Simulation summary

Mo₂NbS₈W (space group Pmm2, No. 25) (-3% uniaxial strain along [100]) was studied in PBE+D3(BJ), where its cell volume per atom equals 17.2 Å³/atom.